Computed values

Task: estimate the HSE06 on r²SCAN geometries result for GaN (P63mc) with Bi on 6.25% of the N sites (2.7×10²¹ cm⁻³) (periodic array of neutral dopants, at the undoped r2SCAN lattice, no spin-orbit coupling) (remark: not checked against measurements).
Answer: calculated mean energy of the lowest Bi p level in the gap (above the valence band edge) 1.04 eV, calculated bottom of the lowest Bi p level in the gap (above the valence band edge) 0.59 eV, calculated top of the lowest Bi p level in the gap (above the valence band edge) 1.40 eV, filling of the lowest Bi p level in the gap 100 % and share on Bi of the lowest Bi p level in the gap 36 %